Simulation summary

compound  symmetry  theory  result  expt.
Zr5Si3C  P6_3/mcm  r²SCAN  calculated density 5.89 g/cm³; ΔE vs. competing phases 27 meV atom⁻¹; E_coh 6.49 eV/atom; electronic DOS g(E_F) 0.57 per eV per atom  -
LaMg3Si8  P-4m2  r²SCAN  calculated density 3.02 g/cm³; ΔE vs. competing phases 275 meV atom⁻¹; E_coh 3.85 eV/atom; electronic DOS g(E_F) 0.28 per eV per atom  -
Al2SiTe  I-42d  r2SCAN+rVV10  calculated density 3.32 g/cm³; ΔE vs. competing phases 41 meV atom⁻¹; E_coh 3.88 eV/atom  -
Al(IO3)3  P6_3  r²SCAN  calculated density 4.95 g/cm³; ΔE vs. competing phases -48 meV atom⁻¹; E_coh 3.40 eV/atom  -
Sr3N2  Ia-3  r²SCAN  calculated density 4.20 g/cm³; ΔE vs. competing phases 20 meV atom⁻¹; E_coh 3.65 eV/atom  -
In4SbP3  P-43m  r2SCAN+rVV10  calculated density 5.07 g/cm³; ΔE vs. competing phases 43 meV atom⁻¹; E_coh 3.27 eV/atom  -
TaRu3  P-6m2  r²SCAN  calculated density 13.73 g/cm³; ΔE vs. competing phases 311 meV atom⁻¹; E_coh 6.67 eV/atom; electronic DOS g(E_F) 0.95 per eV per atom  -
MgCdSi2As4  I-4  r²SCAN  calculated density 4.33 g/cm³; ΔE vs. competing phases -2 meV atom⁻¹; E_coh 3.26 eV/atom  -
hexagonal ZrO  P-62m  r²SCAN  calculated density 6.92 g/cm³; ΔE vs. competing phases -42 meV atom⁻¹; E_coh 7.17 eV/atom; electronic DOS g(E_F) 0.02 per eV per atom  -
Ba2Zn3Si  Cm  r²SCAN  calculated density 5.31 g/cm³; ΔE vs. competing phases 52 meV atom⁻¹; E_coh 2.50 eV/atom; electronic DOS g(E_F) 0.50 per eV per atom  -
AcPd2Tl  Pmma  r²SCAN  calculated density 11.21 g/cm³; ΔE vs. competing phases -34 meV atom⁻¹; E_coh 4.17 eV/atom; electronic DOS g(E_F) 0.39 per eV per atom  -
Cu2ZnGeSe2S2  Pmn21  r2SCAN+rVV10  calculated density 5.09 g/cm³; ΔE vs. competing phases 7 meV atom⁻¹; E_coh 3.68 eV/atom  -
ZrNbO4  C2/m  r²SCAN  calculated density 4.90 g/cm³; ΔE vs. competing phases 110 meV atom⁻¹; E_coh 7.07 eV/atom  -
CaBi2O4  C2/m  r2SCAN+rVV10  calculated density 7.33 g/cm³; ΔE vs. competing phases 24 meV atom⁻¹; E_coh 4.57 eV/atom  -
Sc4GeTe3  P2/c  r²SCAN  calculated density 5.37 g/cm³; ΔE vs. competing phases 9 meV atom⁻¹; E_coh 4.63 eV/atom; electronic DOS g(E_F) 0.47 per eV per atom  -
Nb4SiC3 MAX phase  -  r²SCAN  calculated density 7.18 g/cm³; ΔE vs. competing phases 55 meV atom⁻¹; E_coh 7.26 eV/atom; electronic DOS g(E_F) 0.44 per eV per atom  -
PrThPd6  P4/mmm  r²SCAN  calculated density 11.44 g/cm³; ΔE vs. competing phases -9 meV atom⁻¹; electronic DOS g(E_F) 0.14 per eV per atom  -
PbSn4Te5  I4/mmm  r2SCAN+rVV10  calculated density 6.80 g/cm³; ΔE vs. competing phases 4 meV atom⁻¹; E_coh 3.27 eV/atom  -
La4Cu3Sb8  I-42m  r²SCAN  calculated density 7.18 g/cm³; ΔE vs. competing phases -3 meV atom⁻¹; E_coh 4.06 eV/atom; electronic DOS g(E_F) 0.35 per eV per atom  -
Nd4ZnTe3  Pm-3m  r2SCAN+rVV10  calculated density 6.89 g/cm³; ΔE vs. competing phases 46 meV atom⁻¹; electronic DOS g(E_F) 0.50 per eV per atom  -
BaSb2O6  P-31m  r²SCAN  calculated density 5.56 g/cm³; ΔE vs. competing phases -155 meV atom⁻¹; E_coh 4.76 eV/atom  -
Zr3SnO  Cmcm  r²SCAN  calculated density 7.44 g/cm³; ΔE vs. competing phases 97 meV atom⁻¹; E_coh 6.03 eV/atom; electronic DOS g(E_F) 0.57 per eV per atom  -
Mg30CdZnO32  P4/mmm  r2SCANh  calculated density 3.93 g/cm³; ΔE vs. competing phases 17 meV atom⁻¹  -
Au2SiTe2Se  Imm2  r2SCAN+rVV10  calculated density 7.68 g/cm³; ΔE vs. competing phases 203 meV atom⁻¹; E_coh 3.34 eV/atom; electronic DOS g(E_F) 0.20 per eV per atom  -
Ba2FeO4  P21/c  r²SCAN  calculated density 5.54 g/cm³; ΔE vs. competing phases 13 meV atom⁻¹; E_coh 5.31 eV/atom  -
Fe2TiO5  C2/c  r²SCAN  calculated density 4.81 g/cm³; ΔE vs. competing phases 35 meV atom⁻¹; E_coh 5.78 eV/atom  density 4.81 g/cm³ (monoclinic, V3O5 type, single crystal, directly measured density, not X-ray)
LaCu2Sn2  P4/nmm  r²SCAN  calculated density 7.79 g/cm³; ΔE vs. competing phases -22 meV atom⁻¹; E_coh 4.15 eV/atom; electronic DOS g(E_F) 0.36 per eV per atom  -
Si2BP  I-42d  r2SCAN+rVV10  calculated density 2.69 g/cm³; ΔE vs. competing phases 36 meV atom⁻¹; E_coh 5.08 eV/atom  -
K4MgF6  R-3c  r2SCAN+rVV10  calculated density 2.78 g/cm³; ΔE vs. competing phases 28 meV atom⁻¹; E_coh 4.22 eV/atom  -
Sc2UO6  P321  r²SCAN  calculated density 6.11 g/cm³; ΔE vs. competing phases 52 meV atom⁻¹; E_coh 6.96 eV/atom  -
SrGa(BO3)F2  P-62c  r²SCAN  calculated density 4.66 g/cm³; ΔE vs. competing phases 36 meV atom⁻¹; E_coh 5.66 eV/atom  -
Al11S16  P-4m2  r²SCAN  calculated density 2.73 g/cm³; ΔE vs. competing phases 30 meV atom⁻¹; E_coh 4.41 eV/atom; electronic DOS g(E_F) 0.11 per eV per atom  -